Computed values

compound; symmetry; method; mass per unit volume [g/cm3]; E_hull (compound itself excluded from the hull) [meV/atom]; energy of cohesion [eV per atom]
MgZn2O3; Immm; DFT (r2SCAN); 5.86; 65; 4.21